DFT results

| Formula | Case | Functional | Remark | Result |
|---|---|---|---|---|
| Al(CH3CH(CH2)CH3)3* + RuF5* → Al(CH3CH(CH2)CH3)3F* + RuF4* on the Al/Ru-terminated RuAl(110) surface | - | optB88-vdW//rev-vdW-DF2 | this method puts whole depositions too far uphill | surface reaction energy ΔE, each adsorbate in its own cell -1.03 eV |
| bare rutile TiO2(110) | reaction H2 → H* + H* (dissociative adsorption), 1.15 nm² cell | r²SCAN+rVV10 | not checked against measurements; a product with both H on O may be much lower; sensitive to the slab's thickness | E(product) − E(separated reactants) 0.29 eV |
| the reaction Mo(NH3)Cp2* → Mo(NH3)(Cp)* + (Cp)* on Mo/N-terminated β-Mo2N(001) | - | RPBE//rev-vdW-DF2 | this method puts whole depositions too far uphill; an adsorbate's ring lies on the surface, and has nearly left its metal | surface reaction energy ΔE, each adsorbate in its own cell -0.49 eV |
| surface reaction CHCC* → CH* + C2* on η2 CuAl(001) (Al/Cu termination, b < c < a setting) | - | RPBE//rev-vdW-DF2 | not checked against measurements | surface reaction energy ΔE, each adsorbate in its own cell 0.58 eV |